First-principles data

davemaoite (monocalcium silicate) (Pm-3m), uniaxial strain ∥ [001]: -1%; r2SCAN (remark: without LO-TO splitting); top zone-centre optical mode: 774 1/cm
In6P2AsSb3 (P3m1); LDA (remark: without LO-TO splitting); top zone-centre optical mode: 316 1/cm
Sc3N2 (P-3m1), +1.5% biaxial strain parallel to (0001); PET-OMat-S (machine-learned potential) (remark: without LO-TO splitting); top zone-centre optical mode: 513 1/cm
full-Heusler SnPd2Lu, sheared by +2.25% between the [001] and [110] axes; HSE06 (remark: without LO-TO splitting); top zone-centre optical mode: 144 1/cm
Pt2Ti2Ca (I4/mmm), lattice fixed to that of CaZr2Pt2; r2SCAN (remark: without LO-TO splitting); top zone-centre optical mode: 233 1/cm
Rb2P2SO5 (Imm2); SevenNet-l3i5 (machine-learned potential) (remark: without LO-TO splitting); top zone-centre optical mode: 1179 1/cm
PbCdTeO6 (P312); HSE06 (remark: without LO-TO splitting); top zone-centre optical mode: 695 1/cm
Zn3Cd4S6Se (R3m), +1% biaxial strain parallel to (0001), zero out-of-plane strain; r2SCAN (remark: without LO-TO splitting); top zone-centre optical mode: 327 1/cm